With r2SCAN-D4//ωB97X-D3(BJ), we obtain for the gas-phase dissociative ionization e⁻ + SiF3(dmp) → SiF3 + dmp⁺ (rearranged) + 2 e⁻ (dmp: 3-dimethylaminopropyl) (remark: not checked against measurements) a thermochemical onset at 0 K of 9.20 eV.
Calculations on the gas-phase dissociative electron attachment e⁻ + SnMe3I → SnMe3 + I⁻ with PBE0-D3(BJ)//ωB97X-D3(BJ) (remark: not checked against measurements) yield a thermochemical onset at 0 K of 0.11 eV.
Calculations on the gas-phase dissociative ionization e⁻ + FeCpH(CO)2 → FeCpH(CO)⁺ (rearranged) + CO + 2 e⁻ with ωB97M-V//ωB97X-D3(BJ) (remark: not checked against measurements) yield a thermochemical onset at 0 K of 8.38 eV.
With B2GP-PLYP-D3(BJ)//ωB97X-D3(BJ), we obtain for the gas-phase ion-pair formation e⁻ + V(NMe2)2 → V(NMe2)⁺ + NMe2⁻ + e⁻ (remark: not checked against measurements) a thermochemical onset at 0 K of 8.86 eV.
Calculations on F-atom loss on electron ionization of gaseous SnF(NH<sub>2</sub>) (products: Sn(NH<sub>2</sub>)⁺ + F + 2 e⁻) with r2SCAN-D4//ωB97X-D3(BJ) (remark: not checked against measurements) yield a thermochemical onset at 0 K of 11.95 eV.
Calculations on the gas-phase dissociative electron attachment e⁻ + GeHF3 → GeF3⁻ + H with r2SCAN-D4//ωB97X-D3(BJ) (remark: not checked against measurements) yield a thermochemical onset at 0 K of -0.15 eV.
Calculations on the gas-phase dissociative electron attachment e⁻ + Sb(SiMe3)2 → Sb(SiMe3)⁻ + SiMe3 with r2SCAN-D4//ωB97X-D3(BJ) (remark: not checked against measurements) yield a thermochemical onset at 0 K of 0.92 eV.
With ωB97M-V//ωB97X-D3(BJ), we obtain for the gas-phase dissociative electron attachment e⁻ + Mo(iPrCp)2H → Mo(iPrCp)2 + H⁻ (remark: not checked against measurements) a thermochemical onset at 0 K of 1.86 eV.
With ωB97M-V//ωB97X-D3(BJ), we obtain for the gas-phase dissociative ionization e⁻ + Hf(OMe)4(PH3) → Hf(OMe)3(PH3) + OCH3⁺ (rearranged) + 2 e⁻ (remark: not checked against measurements) a thermochemical onset at 0 K of 12.22 eV.
Calculations on the gas-phase dissociative ionization e⁻ + NiCl2(thf) → NiCl2⁺ + THF + 2 e⁻ (thf: tetrahydrofuran) with PBE0-D3(BJ)//ωB97X-D3(BJ) (remark: not checked against measurements; a ground state's spin is unsure) yield a thermochemical onset at 0 K of 12.26 eV.
Calculations on MoF<sub>2</sub>Cl⁻ formation by electron attachment to gas-phase MoF<sub>2</sub>Cl<sub>2</sub> with loss of a neutral chlorine atom with CCSD(T)//ωB97X-D3(BJ) (remark: not checked against measurements) yield a thermochemical onset at 0 K of 1.51 eV.
With ωB97M-V//ωB97X-D3(BJ), we obtain for the gas-phase dissociative ionization e⁻ + C6H6 → Ph⁺ + H + 2 e⁻ (parent molecule: benzene) a thermochemical onset at 0 K of 12.91 eV.
With PBE0-D3(BJ)//ωB97X-D3(BJ), we obtain for the dipolar dissociation (DD) channel e⁻ + W(O)H → H⁻ + [WO]⁺ + e⁻ (gas phase) (remark: not checked against measurements) a thermochemical onset at 0 K of 10.02 eV.
With ωB97M-V//ωB97X-D3(BJ), we obtain for the gas-phase dissociative ionization e⁻ + BiMe → Bi + CH3⁺ + 2 e⁻ (remark: not checked against measurements) a thermochemical onset at 0 K of 11.56 eV.
Calculations on Cl-atom loss on electron ionization of gaseous WCl<sub>5</sub> (products: WCl<sub>4</sub>⁺ + Cl + 2 e⁻) with r2SCAN-D4//ωB97X-D3(BJ) (remark: not checked against measurements) yield a thermochemical onset at 0 K of 10.88 eV.
Calculations on the dipolar dissociation (DD) channel e⁻ + InH<sub>2</sub>(NiPr<sub>2</sub>) → H⁻ + [InH(NiPr<sub>2</sub>)]⁺ + e⁻ (gas phase) with ωB97M-V//ωB97X-D3(BJ) (remark: not checked against measurements) yield a thermochemical onset at 0 K of 8.13 eV.
With r2SCAN-D4//ωB97X-D3(BJ), we obtain for PtF<sub>2</sub>⁻ formation by electron attachment to gas-phase PtF<sub>3</sub> with loss of a neutral fluorine atom (remark: not checked against measurements) a thermochemical onset at 0 K of -0.48 eV.
Calculations on the gas-phase dissociative electron attachment e⁻ + MoCpMe(CO) → MoCp(CO) + CH3⁻ with r2SCAN-D4//ωB97X-D3(BJ) (remark: not checked against measurements; a ground state's spin is unsure) yield a thermochemical onset at 0 K of 2.51 eV.
With ωB97M-V//ωB97X-D3(BJ), we obtain for the gas-phase dissociative electron attachment e⁻ + SiCpMe → SiMe⁻ + Cp (remark: not checked against measurements) a thermochemical onset at 0 K of 2.36 eV.
Calculations on dissociative electron ionisation of an isolated MgI(OH) molecule into MgI⁺, neutral OH and 2 outgoing electrons with PBE0-D3(BJ)//ωB97X-D3(BJ) (remark: not checked against measurements) yield a thermochemical onset at 0 K of 11.86 eV.
With PBE0-D3(BJ)//ωB97X-D3(BJ), we obtain for the dissociative (e,2e) ionization of gas-phase MoF<sub>2</sub>(NH<sub>2</sub>) to NH<sub>2</sub>⁺ and neutral MoF<sub>2</sub> (remark: not checked against measurements) a thermochemical onset at 0 K of 14.80 eV.
Calculations on the gas-phase ion-pair formation e⁻ + Al(MeCp)Me → AlMe⁺ + MeCp⁻ + e⁻ with r2SCAN-D4//ωB97X-D3(BJ) (remark: not checked against measurements) yield a thermochemical onset at 0 K of 8.19 eV.
Calculations on the dipolar dissociation (DD) channel e⁻ + GaOF → F⁻ + [GaO]⁺ + e⁻ (gas phase) with r2SCAN-D4//ωB97X-D3(BJ) (remark: not checked against measurements) yield a thermochemical onset at 0 K of 11.31 eV.
With CCSD(T)//ωB97X-D3(BJ), we obtain for the gas-phase dissociative electron attachment e⁻ + Et2O → CH3CHOCH2CH3 + H⁻ (parent molecule: diethyl ether) (remark: not checked against measurements) a thermochemical onset at 0 K of 3.31 eV.